Computed values

Q: What does PBEsol give for emplectite BiCuS<sub>2</sub> (-1.6% uniaxial deformation along [001]) (remark: without LO-TO splitting)?
A: The top optical phonon is 325 cm-1.